Computed values

Calculations on AgPt2Se3 (P-3m1) with r2SCAN shifted to the HSE06 gap yield a refractive index at long wavelengths of 4.56, an electronic permittivity of 20.8, a refractive index at 589 nm of 3.75, a birefringence at long wavelengths of 1.116, a birefringence at 589 nm of 0.442 and an onset of direct absorption at 1 per μm of 0.96 eV.

With r2SCAN+rVV10 shifted to the HSE06 gap, we obtain for Ba3Al2P4 (Pnma) a refractive index at long wavelengths of 2.80, an electronic permittivity of 7.82, a refractive index at 589 nm of 3.24, a birefringence at long wavelengths of 0.080, a birefringence at 589 nm of 0.133 and an onset of direct absorption at 1 per μm of 2.14 eV.